- Zr2IrCo [R-3m], shear strain of +2.25% between the [110] and [001] directions: PBEsol+DMFT largest lasting magnetic moment of any d shell in the paramagnetic regime 0.711 Bohr magnetons, largest instantaneous d-shell magnetic moment 1.524 Bohr magnetons, mass enhancement factor 1.695
- TiOsFeAl [F-43m]: PBEsol+DMFT largest lasting magnetic moment of any d shell in the paramagnetic regime 0.628 Bohr magnetons, largest instantaneous d-shell magnetic moment 1.825 Bohr magnetons, mass enhancement factor 1.489
- MoRh5 [Cmmm]: PBEsol+DMFT largest lasting magnetic moment of any d shell in the paramagnetic regime 0.078 Bohr magnetons, largest instantaneous d-shell magnetic moment 1.777 Bohr magnetons, mass enhancement factor 1.177
- Hf2Mn3Ga [R-3m], at p = 5 GPa: PBEsol+DMFT largest lasting magnetic moment of any d shell in the paramagnetic regime 0.635 Bohr magnetons, largest instantaneous d-shell magnetic moment 2.105 Bohr magnetons, mass enhancement factor 1.598